Computed values

## α-Al2O3 in No. 167, (Cl(O) + Ga(Al)) complex, charge +1, atom: Ga with 5 O at 1.82 to 2.16 Å and 1 Cl at 2.30 Å, part of the defect
r2SCAN ΔSCF results
remark: such values missed their lab check, which had only other elements
core-level Ga 2p binding-energy shift (relative to Ga on Al's site at charge 0): 0.73 eV
initial-state part of the Ga 2p shift (relative to Ga on Al's site at charge 0): 0.86 eV
final-state (screening) part of the Ga 2p shift (relative to Ga on Al's site at charge 0): -0.13 eV

## single Cl atom adsorbed on Re(0001)
DFT-PBEsol results
remark: not checked against measurements
adsorption energy from the free atom (negative if bound): -4.240 eV

## diamond cubic Si in Fd-3m, S on Si's site next to interstitial Ni, in its lowest form at each charge
DFT (r2SCAN) results
relaxation volume (charge +2, Fermi level at the valence band top): 7.1 Å³
relaxation volume (charge +2, Fermi level at the conduction band bottom): 1.4 Å³
slope of the formation energy with tensile biaxial strain in the (001) plane (charge +2, Fermi level at the valence band top, minimum over orientations): -67 meV/%
slope of the formation energy with tensile biaxial strain in the (001) plane (charge +2, Fermi level at the valence band top, maximum over orientations): -34 meV/%
slope of the formation energy with tensile strain under uniaxial stress along [110] (charge +2, Fermi level at the valence band top, minimum over orientations): -58 meV/%
slope of the formation energy with tensile strain under uniaxial stress along [110] (charge +2, Fermi level at the valence band top, maximum over orientations): -6 meV/%

## the reaction Cu(CF3C(O)CC(CF3)O)(hfac)* → Cu(hfac)* + CF3C(O)CC(CF3)O* on Al/Cu-terminated η2-CuAl(001) (axes b < c < a), hfac: hexafluoroacetylacetonate
harmonic transition-state theory on r2SCAN+rVV10//rev-vdW-DF2 results
remark: the same calculation in rev-vdW-DF2 missed its lab check on barriers; only an estimate, as no saddle converged
log10 of the forward rate constant in s⁻¹ (200 °C): 5.7
log10 of the forward rate constant in s⁻¹ (300 °C): 7.0
log10 of the forward rate constant in s⁻¹ (400 °C): 7.8
log10 of the backward rate constant in s⁻¹ (300 °C, per site at unit coverages): 2.1

## monoclinic ZrO2, Se(O), 3-fold Zr-coordinated O site, mean distance 2.09 Å, total magnetic moment 1 μB for q = +1 and 0 μB for q = 0
HISS results
remark: it has rearranged away from the named sites; one charge is never the lowest (negative U); the host also self-traps holes; such values missed their lab check
emission width at 0 K (hole capture at charge 0): 0.47 eV

## TiN in No. 225, (223) facet, unreconstructed step, vicinal (111) with Ti-terminated terraces, lowest-energy edge in PBEsol at midway chemical potentials, least-coordinated atom N (3 neighbours), 1.3 extra N atoms per period compared with bulk and terraces
DFT-PBEsol results
remark: not checked against measurements
surface energy (chemical potentials midway between the pure elements' limits): 3.5 J/m²

## SiH2Cl on CoSi2(111), Si-terminated, precovered with acac (3.4 nm⁻²), 1.49 nm² cell, acac: acetylacetonate
rev-vdW-DF2 results
remark: the surface itself rearranges; the layer rearranges into a higher form than its reference, and a lower one may exist; the layer has a lower arrangement that the search missed
shortest bond from adsorbate Si to surface Si: 2.33 Å
Si-H bond length within the adsorbate: 1.49 Å
Si-Cl bond length within the adsorbate: 2.14 Å

## S-site CF substitutional in a freestanding trigonal-prismatic (2H) WS2 monolayer
dielectric-dependent range-separated hybrid r2SCAN results
remark: a charge is only barely stable
most stable charge with Fermi level in mid gap: -1 e
highest stable charge: 1 e
lowest stable charge: -1 e

## the gas-phase dissociative ionization e⁻ + HfF4(CO) → HfF4 + CO⁺ + 2 e⁻
CCSD(T)//ωB97X-D3(BJ) results
remark: not checked against measurements
thermochemical threshold energy at 0 K: 14.29 eV

## c-BAs, Mn(i)
r2SCAN with HSE06 band edges results
remark: a lower state may be missing; a charge may not be stable
highest stable charge: 2 e

## SiO2 on (001) silicon, Si atom (bonded to 4 Si at 2.35 to 2.54 Å; 4.2 Å from the defect's centre; 6.6 Å into the Si from the other interface) at interstitial H (charge -1; 8.9 Å into the Si from the interface) in a stack
PBEsol ΔSCF on HSE06 geometries results
remark: atoms' shifts narrowly missed their lab check; one small model of the interface; the frozen core made Si's shifts 12% too large in test molecules
core-level Si 2p binding-energy shift (relative to the same atom without the defect): -0.66 eV
initial-state part of the Si 2p shift (relative to the same atom without the defect): -0.56 eV
final-state (screening) part of the Si 2p shift (relative to the same atom without the defect): -0.10 eV

## gas-phase reaction Ru(C2H5)Cp(CO)2 + SiCl(OSiH3)3 → Ru(C2H5)Cl(CO)2 + Si(OSiH3)3(cyclo[CHCHCHCHCH]), second reactant: a molecular model of a chloride; surface modeled: silica
PBE0-D3(BJ)//ωB97X-D3(BJ) results
remark: not checked against measurements
reaction enthalpy at 298 K: 159.6 kJ/mol

## TiSi2(111) surface reaction SiH3CH3* → SiH2CH3* + H* (C54 structure, Si-terminated slab, 17.6 at./nm² of preadsorbed Ti), supercell area of 1.36 nm²
harmonic transition-state theory on RPBE//rev-vdW-DF2 results
remark: the program warned about an electronic state; an adsorbed state may be short-lived
log10 of the backward rate constant in s⁻¹ (300 °C, per site at unit coverages): 6.9

## α-AlF3(01-12) with a single AlF3 ad-unit, reaction Al(dmae)2* + F* + Hdmae(g) → Al(dmae)3* + HF(g) (dmae = 2-dimethylaminoethoxide) at the added Al atom (originally bonded to 5 F), 1.92 nm² supercell
RPBE//r2SCAN+rVV10 results
remark: not checked against measurements
reaction energy of the ligand's uptake: 0.72 eV

## thermal ALD of Cu on Cu(111) from Cu(hfac)2, then chd, doses: 10 Pa for 2 s then 100 Pa for 10 s, with 5 s purges, chd: 1,3-cyclohexadiene, hfac: hexafluoroacetylacetonate
a mean-field microkinetic model on r2SCAN+rVV10//rev-vdW-DF2 (worse than guessing on published processes) results
remark: this model missed its lab check; the precursor already loosens a ligand as it lands; the model has no sink for the precursor's carbon, so any that stays limits growth; self-limited growth
net Cu growth per cycle (300 °C): 1.0 atoms/nm²
net Cu growth per cycle (400 °C): 0.93 atoms/nm²

## polar orthorhombic (Pca21) Hf0.75Zr0.25O2 with Ba on 3.12% of the cation sites and compensating vacancies on 1.56% of the O sites, stress-free, one quasi-random Hf23Zr8BaO63 cell, uniform polarization reversal through the tetragonal structure
r2SCAN+rVV10 results
remark: not checked against measurements
switching barrier: 76.8 meV per formula unit
energy of the reversed state relative to the start, with the dopants left in place: 52.5 meV per formula unit
spontaneous polarization (half the charge switched along c): 48.6 μC/cm²